DFT results

When Nb2CSi in Pmm2 is calculated with PBEsol, the bulk modulus B is 192 GPa.
When Al6PAs5 in C222 is calculated with GFN1-xTB (tight binding), the bulk modulus B is 68 GPa.
We ran MACE-MPA-0 (machine-learned potential) on Ca2LaNbO6 in R3 and found that its bulk modulus B is 110 GPa.
We ran PET-MAD-S 1.6 (machine-learned potential) on Mg2ZnPb3Se3Te3 in P31m and found that its bulk modulus B is 33 GPa.
When BaMg4Pb2Si in P4/mmm is calculated with HSE06, the bulk modulus B is 42 GPa.
We ran MACE-MPA-0+D3(BJ) (machine-learned potential) on AgAlCOCl4 in P-1 and found that its bulk modulus B is 6 GPa.
We ran HSE06 on Zr2Sn in I4/mcm and found that its bulk modulus B is 113 GPa.
We ran rVV10 on Mo3SnS6Se2 in P3m1 and found that its bulk modulus B is 52 GPa.
We ran r²SCAN on gadolinium disilicate in C2/m and found that its bulk modulus B is 141 GPa.
We ran HISS on ScMgAl in Imma and found that its bulk modulus B is 69 GPa.
When PbSi3C3Sn in Pm is calculated with PBEsol, the bulk modulus B is 76 GPa.
When Ag2HgSnS2Se2 in Fmm2 is calculated with PET-OMAD-S (machine-learned potential), the bulk modulus B is 54 GPa.
We ran PBEsol on Ba2Cu3Ga in Pmm2 and found that its bulk modulus B is 44 GPa.
When HfRhPtAu in Pmmm is calculated with PBEsol, the bulk modulus B is 232 GPa.
When Sc3Pd2Zn3Si in P-62m is calculated with PET-OMAD-S (machine-learned potential), the bulk modulus B is 101 GPa.
We ran PBEsol on ordered Sn0.4Ge0.2Si0.4 in R-3m and found that its bulk modulus B is 59 GPa.
When RuCo3Ni2 in P3m1 is calculated with PET-OMat-S (machine-learned potential), the bulk modulus B is 195 GPa.
We ran PBEsol on HgPb2Cl4 in C2/m and found that its bulk modulus B is 10 GPa.
We ran HSE06 on ordered Hf0.5Zr1.5In in P-3m1 and found that its bulk modulus B is 107 GPa.
When ordered La3CuSi0.5Ge0.5Se7 in P3 is calculated with PET-MAD-S 1.6 (machine-learned potential), the bulk modulus B is 51 GPa.
When ordered Ta3Te0.5S1.5 in Amm2 is calculated with rVV10, the bulk modulus B is 64 GPa.
When ScHfIr2 in P4/mmm is calculated with PBEsol, the bulk modulus B is 189 GPa.
We ran HSE06 on Ba2Mg3Al in R-3m and found that its bulk modulus B is 26 GPa.
We ran rVV10 on MgBiSbF8 in Cm and found that its bulk modulus B is 65 GPa.
When Ti3GaN in P4/mbm is calculated with PBEsol, the bulk modulus B is 178 GPa.
We ran SevenNet-0 (machine-learned potential) on Rb4SnP2 in R-3m and found that its bulk modulus B is 12 GPa.
When NiAuIn2 in P-3m1 is calculated with PET-OMat-S (machine-learned potential), the bulk modulus B is 77 GPa.
We ran PBEsol on Co4In3Ge in Pmmm and found that its bulk modulus B is 148 GPa.
When Ag2HgSiS3Se in Cm is calculated with PBEsol, the bulk modulus B is 59 GPa.
We ran rVV10 on TaPtS3Se in P3m1 and found that its bulk modulus B is 47 GPa.
We ran PBEsol on Zn2PtAg in Pmmm and found that its bulk modulus B is 148 GPa.
When TiWCoCu in Pmmm is calculated with PBEsol, the bulk modulus B is 220 GPa.